(cyclopentadienyl)tris(dimethylamido)hafnium adsorbed on a full inhibitor layer of acetylacetone (enol) (bound by Hacac + NH2* → C5H7O2* + NH3; 3.4 per nm²), less one molecule per cell, on amorphous Si3N4 film surface with NH2 and NH site densities of 4.3 and 4.3 nm⁻², respectively (1.16 nm² surface unit cell) was studied in rev-vdW-DF2//r2SCAN+rVV10 (remark: not checked against measurements; one patch of a glass that a learned potential made; the slab has a lower form), where its molecular adsorption energy (negative if bound) equals -0.78 eV.
Within scalar-relativistic LDA, the Si–Ga pair (neutral atoms, isolated) (lowest state found, head-on (180° c.m. scattering), c.m. energies) (remark: not checked against measurements) is found to have a distance of closest approach (at 1000 eV) of 0.4716 Å and a distance of closest approach (at 3000 eV) of 0.3146 Å.
TiSi2 (Fddd) (0.2 at.% excess Ti, with a the shortest axis and c the longest) was studied in r2SCAN + dilute-defect thermodynamics (remark: this method missed its lab check on diffusion in compounds), where its effective activation energy at 300 °C of diffusion by the Si vacancy, formation plus migration (along c) equals 2.43 eV, its effective activation energy at 300 °C of diffusion by the Ti vacancy, formation plus migration (along c) equals 8.00 eV, its effective activation energy at 300 °C of diffusion by the Si interstitial, formation plus migration (along c) equals 3.51 eV and its effective activation energy at 300 °C of diffusion by the Ti interstitial, formation plus migration (along c) equals 3.23 eV.
the ligand redistribution ScBr3(g) + Al(CH3)3(g) → Sc(CH3)Br2(g) + Al(CH3)2Br(g) was studied in collision-limit rate theory on r2SCAN-D4//ωB97X-D3(BJ) (remark: not checked against measurements; no saddle was found, and the real rate may be far lower; the pair may be trapped as a complex), where its log10 of an upper bound on the rate constant in cm³ molecule⁻¹ s⁻¹ (100 °C, high-pressure limit) equals -14.8, its log10 of an upper bound on the rate constant in cm³ molecule⁻¹ s⁻¹ (200 °C, high-pressure limit) equals -13.3, its log10 of an upper bound on the rate constant in cm³ molecule⁻¹ s⁻¹ (300 °C, high-pressure limit) equals -12.4 and its log10 of an upper bound on the rate constant in cm³ molecule⁻¹ s⁻¹ (400 °C, high-pressure limit) equals -11.7.
Within HSE06 on r2SCAN geometries, an O atom (bonded to 4 In; 3.86 Å from the defect) at interstitial H (charge -1; as a hydroxyl; nearest metals Zn at 2.4 Å, Zn at 2.5 Å, In at 2.7 Å, Zn at 2.9 Å and Zn at 3.3 Å) in amorphous 5:1:6 indium-gallium-zinc oxide (remark: such values missed their lab check; a learned potential made the glass; it may ionize in a larger cell; metals trap two of the electrons, and in HSE06 such forms are almost never as stable as charge +1) is found to have a quadrupole coupling C_Q of ¹⁷O of 3.16 MHz.
Within HSE06 on r2SCAN geometries, the P63mc phase of GaN incorporating 1.2×10²¹ Mg atoms per cm³ in place of 2.78% of its Ga atoms (neutral dopants on a regular lattice, r2SCAN cell of the dopant-free crystal, SOC off) (remark: this method missed its lab check) is found to have a rise of the absorption edge of 0.251 eV, an optical effective mass of the holes of 1.38 m_e and a unscreened plasma energy of 1.11 eV.
An ordered monolayer of the carboxylic acid C12H22O2 (R-COOH → RCOO* + H*, R = undec-10-enyl, H* on a surface anion) on bare α-Al2O3(0001) (3.41 molecules per nm², 2 per cell) was studied in rev-vdW-DF2, where its number of gauche bonds in the tails equals 0 per cell, its mean number of bonds to the surface equals 1.5 per molecule and its mean bond length from the molecule's O to the surface's Al equals 1.84 Å.
The reaction HfCpCl3 → C5H4Cl3Hf* + H* (by C-H scission; HfCpCl3 = trichloro(cyclopentadienyl)hafnium) on bare Mo(110) (1.12 nm² cell, gas at 10 Pa) was studied in transition-state theory on rev-vdW-DF2//r2SCAN+rVV10 (remark: this method missed its lab check on sticking probabilities; a lower path may exist; other bonds change too; the adsorbed molecule has a nearly broken bond; with estimated vibrations), where its Arrhenius activation energy of the reaction from the adsorbed state (250 °C) equals 0.41 eV and its log10 of the rate constant of the reaction from the adsorbed state in s⁻¹ (250 °C) equals 9.2.
Within r2SCAN with HSE06 band edges, P-site F in zincblende boron monophosphide is found to have a highest stable charge of 1 e and a lowest stable charge of -1 e.
PbSc3C (Pm-3m) (geometry optimized at the r²SCAN level) was studied in LAK + Boltzmann transport with a constant mean free path (remark: the same calculation in r2SCAN missed its lab check), where its apparent carrier density from the size of the mean Hall coefficient at 295 K equals 1.58 ×10²² cm⁻³ and its Hall mobility at 295 K per nm of mean free path equals 1.99 cm²/(V s).
Within HSE06 on r2SCAN+rVV10 geometries, Er-doped wurtzite AlN with Er on 33.3% of cation sites (0 GPa, one Al32Er16N48 quasirandom supercell, lowest of the unconstrained ferroelectric switching paths found, 48 formula units) (remark: not checked against measurements) is found to have a switching barrier of 30.7 meV per formula unit.
a Si dangling bond back-bonded to three C atoms near the interface of SiO2 on the polar faces of 4H-SiC (model 2) (0.8 Å from the SiO2/4H-SiC(0001) Si-face interface (interface 1), on the 4H-SiC side) was studied in TASK (remark: one site in one model; the same calculation in HSE06 failed its lab check), where its effective correlation energy U (charge 0) equals 1.29 eV.